Simulation summary

- clean TiN(100) surface, surface Ti atom (bonded to 5 N, and to O of the adsorbate; 0.2 Å above the adsorbate-free surface's top heavy atom) beside the adsorbed product of the step MeOH → OMe* + H* (MeOH dissociates at a bond to H), coverage 0.86 × 10¹⁴ cm⁻²: r2SCAN ΔSCF on r2SCAN+rVV10 geometries (remark: its lab check passed, but had no case like this; the program warned about the relaxation's electronic state; its calibration, in a metal, may not carry over; the product may have lower forms) Ti 2p3/2 core-level binding energy (CLBE, Fermi-level reference, aligned to one measured peak) 455.60 eV
- hydroxylated anatase TiO₂ (001) facet with 4.7 singly coordinated OH groups per nm², surface Ti atom (bonded to 5 O, and to O of the adsorbate; 1.6 Å below the adsorbate-free surface's top heavy atom) beside intact adsorbed H2O2, coverage 0.78 × 10¹⁴ cm⁻²: HSE06 ΔSCF on r2SCAN+rVV10 geometries (remark: the real surface's full reconstruction is left out; its calibration, in a metal, may not carry over; less sure for a transition metal in a compound) Ti 2p3/2 core-level binding energy (CLBE, from the surface's pre-adsorption vacuum level, aligned to one measured peak) 463.78 eV